Within HLE17, YRuPd in Imma is found to have a DOS near E<sub>F</sub> (about ±0.4 eV) of 0.700 states/eV per atom.